First-principles data

MgF2 (magnesium fluoride) (space group P42/mnm, #136), rutile-type, [010] shear of (001) planes, otherwise stress-free by r²SCAN => separation of the magnesium–fluorine neighbours most extended by the load when sheared to 0% strain 1.975 Å, separation of the magnesium–fluorine neighbours most extended by the load when sheared to 1.4% strain 1.975 Å, separation of the magnesium–fluorine neighbours most extended by the load when sheared to 3.5% strain 1.975 Å, separation of the magnesium–fluorine neighbours most extended by the load when sheared to 7% strain 1.976 Å, separation of the magnesium–fluorine neighbours most extended by the load when sheared to 10.5% strain 1.979 Å, separation of the magnesium–fluorine neighbours most extended by the load when sheared to 14% strain 1.982 Å